Crystal; System; Functional; Remark; Result
clean W(110) surface; "Cl atom (in Cl4Ta; bonded to Ta) of reacted TaCl5 (split into Cl4Ta (on W) and Cl (on W)), coverage 0.88 per nm²"; PBEsol ΔSCF on r²SCAN+rVV10 geometries; "not checked against measurements; other products may be lower"; core-level Cl 2p3/2 binding-energy shift (relative to Cl bonded to Ta in gaseous TaCl5, a mean over 5 such atoms, after adding the adsorbate-free surface's work function) -2.56 eV
clean Al(111) surface; Cl atom (bonded to Al of the surface) of the adsorbed product of the step AlCl3 → AlCl2* + Cl*, coverage 0.91 per nm²; PBEsol ΔSCF on r²SCAN+rVV10 geometries; "not checked against measurements; the product may have lower forms"; core-level Cl 2p3/2 binding-energy shift (relative to Cl bonded to Al in gaseous AlCl3, after adding the adsorbate-free surface's work function) -4.21 eV
bare m-HfO2(001) surface; Cl atom (bonded to Zr, and to 2 Hf of the surface) of intact adsorbed ZrCl4, coverage 0.95 per nm²; HSE06 ΔSCF on r²SCAN+rVV10 geometries; "not checked against measurements; the surface is metastable, as it has a lower form; partly dissociated, with a bond stretched by over 18%; a bond of the surface opens"; core-level Cl 2p3/2 binding-energy shift (relative to Cl bonded to Zr in gaseous ZrCl4) -0.97 eV
(2×1)-reconstructed Si(100) surface with each dimer atom capped by one H; Cl atom (bonded to Si of the surface) of adsorbed atomic Cl, coverage 0.85 per nm²; r²SCAN ΔSCF on r²SCAN+rVV10 geometries; "not checked against measurements; a bond of the surface opens"; "core-level Cl 2p3/2 binding-energy shift (relative to Cl bonded to H in gaseous HCl) -3.42 eV; initial-state part of the Cl 2p3/2 shift (relative to Cl bonded to H in gaseous HCl) -0.26 eV; final-state (screening) part of the Cl 2p3/2 shift (relative to Cl bonded to H in gaseous HCl) -3.16 eV"